Task: estimate the r2SCAN+rVV10 result for a surface Si atom (bonded to 4 N, and to F of the adsorbate; 1.7 Å below the adsorbate-free surface's top heavy atom) beside intact adsorbed WF6 on amorphous Si3N4 with 4.3 NH2 and 4.3 NH per nm² (coverage 0.86 per nm²) (remark: one small patch, and a learned potential made the glass; the surface is metastable, as it has a lower form; partly dissociated, with a bond stretched by over 18%).
Answer: d_min(Si–N) 1.73 angstrom, longest Si-N bond distance 1.86 angstrom and Si–F bond length to the adsorbate 1.81 angstrom

Task: estimate the rev-vdW-DF2 result for the reaction 3/2 [RhCl(CO)2]2(g) + 11/2 SiH4(g) → Rh3Si4(s) + 3/2 SiCl2(g) + 6 CO(g) + 11 H2(g) (remark: this method missed its lab check, putting depositions too far uphill).
Answer: E_elec(products) − E_elec(reactants) -1.16 eV, reaction free energy at 200 °C with each gas at 1 bar -8.62 eV, reaction free energy at 300 °C with each gas at 1 bar -10.01 eV and reaction free energy at 400 °C with each gas at 1 bar -11.42 eV

Q: What does harmonic transition-state theory on RPBE//rev-vdW-DF2 give for the reaction Ni(EtCp)2* → Ni(cyclo[C(CHCH3)CHCHCHCH])(EtCp)* + H* on Ni(111) (remark: the reactant is unbound in this method, so this means little)?
A: The 200 °C forward rate constant, log10(k/s⁻¹) is 6.1, the 300 °C forward rate constant, log10(k/s⁻¹) is 7.3 and the 400 °C forward rate constant, log10(k/s⁻¹) is 8.2.

Q: What does r2SCAN+rVV10 on rev-vdW-DF2 geometries give for an ordered monolayer of the alcohol C18H38O (R-OH → RO* + ½ H2, R = octadecyl) on bare W(110) (4.72 molecules per nm², 1 per cell) (remark: not checked against measurements)?
A: The average reaction energy per adsorbate (uncoated surface and gas as reference, negative = favourable) is -3.07 eV and the surface work function prior to functionalisation is 5.02 eV.

Q: What does harmonic transition-state theory on rev-vdW-DF2 give for the H2O* + I* -> HI* + OH* step on the Si-terminated TaSi2(10-12) slab (remark: this method missed its lab check on barriers; the surface itself rearranges)?
A: The log10 of the site-normalized forward rate constant in s⁻¹ at unit coverages, 200 °C is 4.7, the log10 of the site-normalized forward rate constant in s⁻¹ at unit coverages, 300 °C is 6.0 and the log10 of the site-normalized forward rate constant in s⁻¹ at unit coverages, 400 °C is 6.8.

Q: What does LAK on r2SCAN geometries give for a Zn atom (neighbours O at 1.92, 1.94, 2.06 and 2.09 Å; H at 1.94 Å; nearest metal Zn at 2.71 Å; 1.94 Å from the defect) at interstitial H (charge 0; as H on metal; nearest metals Zn at 1.8 Å, Zn at 1.8 Å, Zn at 1.9 Å, Zn at 2.8 Å and In at 3.2 Å) in amorphous In-Zn oxide (In:Zn = 1:2) (remark: a learned potential made the glass; the isotropic part lacks core polarization; this form is never the stable one in HSE06)?
A: The isotropic ⁶⁷Zn hyperfine coupling constant is -15.2 MHz, the ⁶⁷Zn hyperfine tensor eigenvalue closest to zero is -8.5 MHz, the ⁶⁷Zn HFC tensor principal value of intermediate magnitude is -17.2 MHz and the principal ⁶⁷Zn HFCC (largest in magnitude) is -19.8 MHz.

Q: What does HSE give for Zn on Ga's site in wurtzite GaN (P63mc) (net spin 1 μB at charge 0 and 0 μB at charge -1) (remark: such values missed their lab check)?
A: The effective vibrational energy ħΩ of the charge 0 state along the 0/-1 configuration coordinate is 25 meV, the structural relaxation energy of the q = -1 state from the atomic positions of the q = 0 state is 0.45 eV, the Huang–Rhys factor S for relaxation in charge state -1 from the geometry of charge state 0 is 9.5, the effective vibrational energy ħΩ of the charge -1 state along the 0/-1 configuration coordinate is 39 meV and the PL band width W(0 K) for electron capture by the 0 state is 0.40 eV.

Task: estimate the ωB97M-V//r2SCAN+rVV10 result for acetylacetone (enol) adsorbed on fluorinated bixbyite Y2O3(111), with 3.1 bridging F per nm² (coverage 0.52 per nm², intact) (remark: not checked against measurements; at best metastable, as a reacted form is lower in r2SCAN+rVV10).
Answer: E_ads (negative for stable adsorption) -1.78 eV

Q: What does rev-vdW-DF2 give for the reaction Mo(CH2CHCH2)3(CH2CHCH)* → Mo(CH2CHCH2)3* + CH2CHCH* on Mo(110) (remark: this method missed its lab check; the barrier may be far too high, as the path may not begin at the reactant's lowest pose; only an estimate, as no saddle converged)?
A: The activation energy (E_a) relative to the adsorbed reactant state is 1.57 eV.

Q: What does scalar-relativistic r2SCAN give for an isolated Ga⁰–Tl⁰ atom pair (lowest electronic state found, classical scattering by the repulsive part of the potential, Ga striking Tl at rest, by laboratory energy) (remark: not checked against measurements)?
A: The S_n at 134 eV is 246 eV Å², the S_n at 402 eV is 481 eV Å², the S_n at 1341 eV is 902 eV Å² and the S_n at 4023 eV is 1500 eV Å².

Task: estimate the r²SCAN result for Zr at the coincidence-site-lattice interface Ru(0001)/β-Si3N4(0001) (one solute atom per 1.58 nm², matched at 25:3 surface cells, rotated by 30°, Si3N4 strained by 2.6% and 2.6%) (remark: not checked against measurements; an idealized interface, with no sites tried inside the Si3N4; includes a transfer of charge that parted faces wouldn't have).
Answer: E_seg^FS, solute from a bulk substitutional site in Ru to the Si3N4 fracture surface (negative = binding) -1.50 eV

Task: estimate the LAK on r2SCAN geometries result for an H atom (neighbours In at 1.81 Å (which has 4 O), In at 1.94 Å (5 O); nearest O at 2.56 and 2.64 Å) at an O vacancy holding two H (charge +2; as one H on metal and a hydroxyl; the missing O was bonded to 3 In; nearest metals In at 1.9 Å, In at 2.1 Å, In at 2.3 Å, In at 3.1 Å and Ga at 3.3 Å) in a-InGaZnO (In:Ga:Zn = 2:1:1) (remark: such values missed their lab check, which had only other elements; a learned potential made the glass).
Answer: NQCC C_Q for ²H 0.064 MHz and quadrupolar asymmetry 0.23

Q: What does transition-state theory on r2SCAN+rVV10 give for the reaction AlMe3 → C3H8Al* + H* (by C-H scission; AlMe3 = trimethylaluminium) at a full inhibitor layer of butanethiol (bound by BuSH → C4H9S* + ½ H2; 6.1 per nm²), less one molecule per cell, on clean (111) surface of copper (1.48 nm² cell, gas at 10 Pa) (remark: not checked against measurements; an unconfirmed saddle; assumes that the H is carried off; with estimated vibrations)?
A: The log10(net TOF / s⁻¹) at 150 °C, without competing reactions is -6.2, the log10(net TOF / s⁻¹) at 250 °C, without competing reactions is -5.1 and the log10(net TOF / s⁻¹) at 350 °C, without competing reactions is -4.3.

Q: What does r²SCAN give for diffusion of interstitial P in germanium (path: the lowest for long-range travel, charge +1)?
A: The migration energy is 0.39 eV.

Task: estimate the rev-vdW-DF2 result for HCOO(ads) on Rh(111) (1.01 nm² cell).
Answer: electron work function at a surface coverage of 1.0 nm⁻² 5.14 eV, average Bader charge per adsorbate at a coverage of 1.0 nm⁻² -0.52 e, electron work function at a surface coverage of 3.0 nm⁻² 4.69 eV, average Bader charge per adsorbate at a coverage of 3.0 nm⁻² -0.51 e, electron work function at a surface coverage of 5.0 nm⁻² 4.35 eV and average Bader charge per adsorbate at a coverage of 5.0 nm⁻² -0.50 e

Task: estimate the ωB97X-D3(BJ) result for gaseous MoH2F2 (name: difluorodihydridomolybdenum) (remark: a ground state's spin is unsure).
Answer: distance between the central Mo atom and a coordinating H atom 1.676 angstrom, distance between the central Mo atom and a coordinating F atom 1.844 angstrom, angle F-Mo-F 122 degrees, θ(F–Mo–H) 110 degrees and angle H-Mo-H 91 degrees